First-principles data

Ag4Cd3Zn in P4/mmm | r2SCAN, from the Fermi surface | average plasma frequency 8.55 eV
monoclinic MgAl3GeN5 in P2_1 | r2SCAN meta-GGA | algebraically smallest principal piezoelectric strain constant under a polar-axis field -2.4 pC/N | largest squared coupling factor of the thickness-shear mode 6.2 % | highest e31,f of a substrate-clamped film 1.00 C m⁻² | maximum energy harvesting figure of merit e31,f²/ε 11.5 GPa
LaGd4Y3O8Te2F4 in P4mm | r2SCAN meta-GGA | modulus of rigidity 49 GPa | tensile modulus 126 GPa
rhombohedral Sn5PoTe4 in R3m | r2SCAN+rVV10 | volume 32.4 A^3/atom
monoclinic CsTlZrTe2Se in P2_1/c | r2SCAN meta-GGA | modulus of rigidity 4.9 GPa | tensile modulus 13 GPa
(014)-oriented orthorhombic Cu7Ag surface in Pmmm | r2SCAN meta-GGA | workfunction 4.78 eV
triclinic Tl2SiTe3 in P-1 | r2SCAN+rVV10 | bulk elastic modulus 17 GPa
Sr3MnV2O8 in P21 | r2SCAN+U | volume 12.7 A^3/atom